Formula  Functional  Remark  Thermochemical threshold at 0 K [eV]
gas-phase ion-pair formation e⁻ + InMe3(PH3) → InMe3⁻ + PH3⁺ + e⁻  r2SCAN-D4//ωB97X-D3(BJ)  not checked against measurements  9.65
gas-phase ion-pair formation e⁻ + GeCl(OMe) → GeCl⁺ + OCH3⁻ + e⁻  B2GP-PLYP-D3(BJ)//ωB97X-D3(BJ)  not checked against measurements  9.82
gas-phase ion-pair formation e⁻ + ZrCl3(OtBu) → ZrCl3⁻ + OtBu⁺ (rearranged) + e⁻  B2GP-PLYP-D3(BJ)//ωB97X-D3(BJ)  not checked against measurements; a ground state's spin is unsure; spin-contaminated  9.85
gas-phase dissociative electron attachment e⁻ + Si(NH2)(NMe2) → Si(NMe2) + NH2⁻  r2SCAN-D4//ωB97X-D3(BJ)  not checked against measurements  3.44